[PBEsol] double perovskite MgLa₂TiO₆, (010) slab, slab thickness = 5.6 Å: ionization potential (IP) = 5.3 eV
[LDA] TiHfSe₄ [P3̄m1], Bi_Hf, 1 of 4 replaced: DOS within ~0.4 eV of EF = 0.398 states/eV per atom
[PBEsol] CdGeP₂ [R3m], In_Ge, 1 of 7 replaced: substitution energy E_sub = -0.6 eV
[PBEsol] Al₂O₃, slab model of the (0001) surface, roughly 9 Å in thickness, outermost Al sites occupied by Ga: calculated smallest direct gap = 3.942 eV